{"formula": "lutetium mercury fluoride (Lu₂HgF₈)", "sg": "Cmcm, #63", "xc": "DFT-HSE06", "volume per atom [Å³ per atom]": 17}
{"formula": "TaON", "sg": "Pca21", "case": "no spin", "xc": "DFT-PBE", "crystal density [g/cm3]": 11.02, "E_coh [eV per atom]": 7.36}
{"formula": "YCuZnP2", "sg": "P3m1", "xc": "DFT-PBE", "magnetic moment per atom [μB per atom]": 0.0}
{"formula": "zirconium beryllium carbide (Zr₂BeC₂)", "sg": "R3m, #160", "xc": "DFT-r2SCAN", "crystal density [g/cm3]": 6.22, "E_coh [eV per atom]": 6.87, "N(E_F) [per eV per atom]": 0.092}